Computed values

- Sc5Mg2Cu2Ag (space group P4/mbm): r²SCAN average Bader volume of Sc 14.3 Å³, average Bader volume of Mg 16.9 Å³, average Bader volume of Cu 34.2 Å³, average Bader volume of Ag 35.8 Å³
- Sr2BiNiO6 (space group I4/m): r2SCAN+U average Bader volume of Sr 15.9 Å³, average Bader volume of Bi 12.1 Å³, average Bader volume of Ni 7.7 Å³, average Bader volume of O 12.9 Å³
- TaRh2 (space group Pnma): r²SCAN average Bader volume of Ta 12.4 Å³, average Bader volume of Rh 16.5 Å³
- UPdCu4 (space group F-43m): r²SCAN average Bader volume of U 19.0 Å³, average Bader volume of Pd 18.4 Å³, average Bader volume of Cu 12.6 Å³
- (NH4)4(UO2)2(C2O4)3(SCN)2·2H2O (space group P-1): r2SCAN+rVV10 average Bader volume of U 14.8 Å³, average Bader volume of C 6.1 Å³, average Bader volume of O 16.2 Å³, average Bader volume of N 16.9 Å³, average Bader volume of H 2.5 Å³, average Bader volume of S 29.3 Å³
- CaAu6In5 (space group C2/m): r²SCAN average Bader volume of Ca 14.4 Å³, average Bader volume of Au 26.5 Å³, average Bader volume of In 19.1 Å³
- Cr4OF11 (space group P-1): r2SCAN+U average Bader volume of Cr 7.3 Å³, average Bader volume of O 13.2 Å³, average Bader volume of F 12.8 Å³
- Nb2V3Ni (space group R-3m): r²SCAN average Bader volume of Nb 16.4 Å³, average Bader volume of V 12.8 Å³, average Bader volume of Ni 15.6 Å³